| formula | space group | system | theory | result |
|---|---|---|---|---|
| Ti3N | R-3c | single antimony impurity atom | r2SCAN meta-GGA | heat of solution of Sb 1.60 eV; heat of solution of Sb at saturation 3.37 eV; change of volume by one atom of Sb 4.2 Å³ |
| C40 TaSi2 | P6422 | dilute Sb solute | r2SCAN meta-GGA | heat of solution of Sb 1.71 eV; heat of solution of Sb at saturation 1.71 eV; change of volume by one atom of Sb 9.2 Å³ |
| ordered TiGe0.25Si0.75 | P21/m | single antimony impurity atom | r2SCAN meta-GGA | heat of solution of Sb 1.38 eV; heat of solution of Sb at saturation 1.38 eV; change of volume by one atom of Sb 10.8 Å³ |
| HfCoGe2 | P4/nmm | single antimony impurity atom | r2SCAN meta-GGA | heat of solution of Sb 0.26 eV; heat of solution of Sb at saturation 0.45 eV; change of volume by one atom of Sb 7.2 Å³; excess of the heat at saturation over that from the element 0.19 eV |
| MnFe2Ge3 | Cmmm | dilute Sb solute | r2SCAN meta-GGA | heat of solution of Sb 0.14 eV; heat of solution of Sb at saturation 0.24 eV; change of volume by one atom of Sb 5.6 Å³ |